DFT results

Formula & Case & Method & Minimum non-bonding separation of adsorbate C from surface Cl [Å] \\
\hline
acetylacetone (enol) adsorbed on Si(100)-(2×1), with one Cl on each dimer atom & not dissociated, surface concentration 0.85E14 cm-2 & r2SCAN+rVV10 & 3.22 \\